Computed values

amorphous InGaZnO4 of low density (5.53 g/cm³), Ga atom (bonded to 4 O; 3.89 Å from the defect) at interstitial H (charge +1; as a hydroxyl; nearest metals Zn at 2.5 Å, Ga at 2.7 Å, In at 2.8 Å, Zn at 2.9 Å and Zn at 3.0 Å) by r2SCAN meta-GGA (remark: such values missed their lab check; a learned potential made the glass) => ⁷¹Ga quadrupolar coupling constant C_Q -18.2 MHz, quadrupole asymmetry parameter η 0.88